Computed values

compound; space group; method; result
SnCaSr; F-43m; PBEsol0; softest optical mode frequency at q = 0 (negative if unstable) 124.6 cm-1
Ca2PAt; R-3m; r2SCAN meta-GGA; "a-axis lattice constant 4.335 Å; lattice parameter c 22.78 Å; D_calc 4.314 g/cc; nearest-neighbor distance averaged over all atoms 3.016 Å; average bond length from Ca to its 3 closest atoms 2.865 Å"